Simulation summary

Compound & Space group & Functional & Volume [Å³/atom] \\
\hline
SnGe$_{2}$STe$_{2}$ & No. 156 & DFT-PBEsol & 25 \\